Computed values

Crystal  Symmetry  System  Functional  Remark  Result
NaCu15Zn8Sn8OTe7Se24  P1, #1  -  HSEsol  -  calculated bandgap 0.63 eV
Zn(OH)Cl  Pbca, #61  -  r²SCAN+rVV10  -  formation energy from the elements -1.40 eV per atom
NiSnGe2As4  I-42m, #121  -  HSE06+D3  -  calculated bandgap 0.00 eV
Ta2V2C3  C2/m, #12  (201)-oriented surface  r2SCAN meta-GGA  -  WF 3.77 eV
Ru4ZnGeSi3  Cmcm, #63  -  r2SCAN meta-GGA  -  crystallographic density Dx 8.96 g cm⁻³; E_hull (compound itself excluded from the hull) 88 meV atom⁻¹; cohesive energy 5.39 eV per atom; total density of states (TDOS) at EF 0.21 per eV per atom
Na3Ba2AgTe4  P-3m1, #164  -  r²SCAN+rVV10  -  total magnetic moment per atom 0.00 μ_B/atom
Ni4Cu2Be3Si3  I4/mmm, #139  -  r2SCAN meta-GGA  -  total magnetic moment per atom 0.00 μ_B/atom
Cu2GaAlTe4  I-4, #82  hydrogen interstitial  the study of a defect in HSE06 (with r²SCAN+rVV10's lattice and size correction)  -  donor level below the CBM (HSE06) 1.08 eV; HSE06 acceptor ionisation energy of the defect, measured from the top of the valence band 0.62 eV; ionisation energy of the defect's deepest level with respect to the nearer band edge (HSE06) 0.62 eV; HSE06 ΔE_form(H_i, q = +1) at the top of the valence band with the chemical potential taken from H2 gas 1.56 eV
RbPaBr6  R-3m, #166  -  HSE06 hybrid DFT  -  calculated bandgap 3.15 eV
La2Ti3O9  P-3c1  -  r2SCAN meta-GGA  -  shear modulus 99 GPa; tensile modulus 253 GPa
Sc2ZrRu2Zn2  I4/mmm  -  DFT (PBEsol)  -  shear modulus 48 GPa; tensile modulus 126 GPa
Li8Sr8Mg2Ga8Al13SiN31  P1, #1  -  r2SCAN meta-GGA  -  shear modulus 83 GPa; tensile modulus 203 GPa
Nb3WOs  R-3m  -  r2SCAN meta-GGA  -  crystallographic density Dx 13.05 g cm⁻³; E_hull (compound itself excluded from the hull) 31 meV atom⁻¹; cohesive energy 7.29 eV per atom; total density of states (TDOS) at EF 0.50 per eV per atom
Mg5RhPd5Pb  I-4m2, #119  -  r2SCAN meta-GGA  -  formation energy from the elements -0.60 eV per atom
YB6  Pm-3m, #221  (111)-oriented surface  RPBE  on (111), next to B and Y  RPBE activation energy for N2 dissociation from the gas phase 1.97 eV; dissociative chemisorption energy of N2 with fragments on neighbouring sites at the RPBE level -1.28 eV
calcite (CaCO3)  -  -  r²SCAN+rVV10  -  total magnetic moment per atom 0.00 μ_B/atom
CoTe3  P21/c, #14  (100)-oriented surface, slab: large  BEEF-vdW, on RPBE's structures  -  H adsorption energy (BEEF-vdW) 0.57 eV; S adsorption energy (BEEF-vdW) 0.23 eV; BEEF-vdW adsorption energy of H relative to that of S 0.34 eV
Ta49As6Se17  P1, #1  -  r²SCAN+rVV10  -  elongation of the crystal's equilibrium form 1.02; flatness of the equilibrium crystal shape 5.09; Wulff area fraction of the main facet family 72 %; ⟨γ⟩_Wulff 0.75 J m⁻²; E_form (5 nm NP) -0.298 eV per atom; equilibrium morphology sphericity 0.58
Ruddlesden–Popper Sr2FeO3F  -  -  r²SCAN+U  -  shear modulus 51 GPa; tensile modulus 133 GPa
LiNiN  Pmc21  -  r2SCAN meta-GGA  -  average volume per atom 12.7 A^3/atom
Ta3NbO4(AsO4)4  P4  -  r2SCAN meta-GGA  -  shear modulus 63 GPa; tensile modulus 146 GPa
GeRuIrTe3  Pca21, #29  -  r2SCAN meta-GGA  -  total magnetic moment per atom 0.00 μ_B/atom
Mg4Ga2N  I41/amd  (112) surface  r2SCAN meta-GGA  -  WF 3.41 eV
MgMnSc4Se8  F-43m, #216  (110)-oriented surface  r2SCAN meta-GGA  on (110), N next to Sc, H to Se  r2SCAN dissociative adsorption energy of NH3 (adjacent fragments) -0.56 eV
Cr2AlC MAX phase  P63/mmc  neutral Al vacancy  the RPA on a vacancy (on r²SCAN's orbitals, as a correction to PBEsol)  -  formation energy of a neutral Al vacancy including the random phase approximation correction 1.99 eV
Rh5Pd2  R-3m, #166  (0001)-oriented surface  DFT (PBEsol)  -  WF 5.20 eV
Sc4BiSb3  Pm-3m, #221  -  r2SCAN meta-GGA  -  formation energy from the elements -1.05 eV per atom
Mg15Ti16RuO48  R3, #146  -  r2SCAN meta-GGA  -  formation energy from the elements -3.15 eV per atom
BiMg7AlTe7  R3m, #160  -  r²SCAN+rVV10  -  shear modulus 14 GPa; tensile modulus 37 GPa
TaWAu  P4/mmm, #123  -  r2SCAN meta-GGA  -  average volume per atom 16.9 A^3/atom
CaYO2  P4/mmm, #123  -  r²SCAN+rVV10  -  crystallographic density Dx 4.94 g cm⁻³; E_hull (compound itself excluded from the hull) 110 meV atom⁻¹; cohesive energy 6.23 eV per atom; total density of states (TDOS) at EF 0.22 per eV per atom
Cs8PbSn7I8O48  P312, #149  -  r²SCANh  -  formation energy from the elements -1.09 eV per atom